We ran transition-state theory on r2SCAN-D4//PBE0-D3(BJ) on the gas-phase reaction SiMe3(NHtBu) → SiMe3(NH2) + Me2C=CH2 (remark: not checked against measurements) and found that its decadic logarithm of k∞ in s⁻¹ at a temperature of 200 °C is -18.1, its decadic logarithm of k∞ in s⁻¹ at a temperature of 300 °C is -12.6 and its decadic logarithm of k∞ in s⁻¹ at a temperature of 400 °C is -8.8.

When the gas-phase reaction SiH3(NsBu2) → SiH(NsBu2) + H2 is calculated with transition-state theory on r2SCAN-D4//PBE0-D3(BJ) (remark: not checked against measurements), the decadic logarithm of k∞ in s⁻¹ at a temperature of 200 °C is -12.7, the decadic logarithm of k∞ in s⁻¹ at a temperature of 300 °C is -8.1 and the decadic logarithm of k∞ in s⁻¹ at a temperature of 400 °C is -4.9.

When the gas-phase reaction Li(OMe) → LiH + HCHO is calculated with transition-state theory on ωB97M(2)//PBE0-D3(BJ) (remark: not checked against measurements; the saddle lies below the separated products), the decadic logarithm of k∞ in s⁻¹ at a temperature of 200 °C is -7.6, the decadic logarithm of k∞ in s⁻¹ at a temperature of 300 °C is -3.2 and the decadic logarithm of k∞ in s⁻¹ at a temperature of 400 °C is -0.2.

When the gas-phase reaction GeH3(iBu) → GeH2 + isobutane is calculated with transition-state theory on ωB97M(2)//PBE0-D3(BJ) (remark: not checked against measurements), the decadic logarithm of k∞ in s⁻¹ at a temperature of 200 °C is -14.6, the decadic logarithm of k∞ in s⁻¹ at a temperature of 300 °C is -9.7 and the decadic logarithm of k∞ in s⁻¹ at a temperature of 400 °C is -6.3.

When the gas-phase reaction B(iPr)Cl2 → BHCl2 + propene is calculated with transition-state theory on ωB97M(2)//PBE0-D3(BJ) (remark: not checked against measurements), the decadic logarithm of k∞ in s⁻¹ at a temperature of 200 °C is -7.1, the decadic logarithm of k∞ in s⁻¹ at a temperature of 300 °C is -3.7 and the decadic logarithm of k∞ in s⁻¹ at a temperature of 400 °C is -1.2.

We ran transition-state theory on PBE0-D3(BJ) on the gas-phase reaction GaH2(OiPr) → GaH + iPrOH (remark: not checked against measurements) and found that its decadic logarithm of k∞ in s⁻¹ at a temperature of 200 °C is -11.2, its decadic logarithm of k∞ in s⁻¹ at a temperature of 300 °C is -6.9 and its decadic logarithm of k∞ in s⁻¹ at a temperature of 400 °C is -3.8.

We ran transition-state theory on ωB97M(2)//PBE0-D3(BJ) on the gas-phase reaction Si(NEt2)4 → SiH(NEt2)3 + EtN=CHMe (remark: not checked against measurements) and found that its decadic logarithm of k∞ in s⁻¹ at a temperature of 200 °C is -23.1, its decadic logarithm of k∞ in s⁻¹ at a temperature of 300 °C is -16.7 and its decadic logarithm of k∞ in s⁻¹ at a temperature of 400 °C is -12.2.

When the gas-phase reaction ZnCl(OiPr) → ZnHCl + Me2CO is calculated with transition-state theory on r2SCAN-D4//PBE0-D3(BJ) (remark: not checked against measurements), the decadic logarithm of k∞ in s⁻¹ at a temperature of 200 °C is -0.5, the decadic logarithm of k∞ in s⁻¹ at a temperature of 300 °C is 1.9 and the decadic logarithm of k∞ in s⁻¹ at a temperature of 400 °C is 3.6.